DFT results

CrCuTe4 in P2/m, No. 10, -1.5% biaxial strain in the (100) plane by DFT (r2SCAN) -> near-Fermi-level density of states (DOS, window half-width ≈ 0.2 eV) 0.300 states/eV per atom, spin polarization near the Fermi level -28.39 %, maximum atom-resolved spin moment 3.124 Bohr magnetons, strain energy 3.574 meV/atom, average of the two in-plane principal stresses (tension taken as positive) -1.381 GPa
Sn3Se4Te2 in P3m1, No. 156, at 1 GPa by r2SCAN+D3(BJ)-ATM+SOC -> near-Fermi-level density of states (DOS, window half-width ≈ 0.2 eV) 0.161 states/eV per atom
AuAg5 in P-62m by HISS -> near-Fermi-level density of states (DOS, window half-width ≈ 0.2 eV) 0.228 states/eV per atom
ordered Mn3In0.5Ga0.5C in Fm-3m, No. 225, +1% uniaxial strain along [001] by DFT (PBEsol) -> near-Fermi-level density of states (DOS, window half-width ≈ 0.2 eV) 0.788 states/eV per atom, spin polarization near the Fermi level -39.41 %, maximum atom-resolved spin moment 1.311 Bohr magnetons, strain energy 1.396 meV/atom, applied uniaxial stress (σ > 0 for tension) 3.910 GPa